Calculated properties

According to DFT-PBEsol, the neutral Mg_Zn defect in ordered Mg0.5Zn0.5O (P4/mmm, No. 123) (biaxially strained by -0.75% in the (001) plane, cell of 32 atoms) has a mean radial shift ⟨Δr⟩ of the defect's first neighbours (negative if inward) of -0.022 Å and a maximum host-atom displacement of 0.031 Å. According to revPBE+D3(BJ), Al2B3As5 (Cm) has a calculated energy gap of 0.58 eV.